Simulation summary

MACE-MPA-0 (machine-learned potential) run on CuAg2InP2O8 (space group C2/m) (remark: doubtful: the cell and its end members may not have kept one structure) finished: mixing energy relative to Ag3InP2O8 and Cu3InP2O8 in the C2/m structure = -25.45 meV per atom
MACE-MPA-0 (machine-learned potential) run on Cu2AgInP2O8 (space group C2/m) (remark: doubtful: the cell and its end members may not have kept one structure) finished: mixing energy relative to Ag3InP2O8 and Cu3InP2O8 in the C2/m structure = -2.663 meV per atom